Calculated properties

Task: estimate the HSE06 at r2SCAN's lattice result for Cl on C's site next to P on C's site in 4H-SiC (space group P63mc) (4H polytype, charge 0, Cs symmetry).
Answer: average P–Si bond length over 4 bonds to the defect P 2.122 Å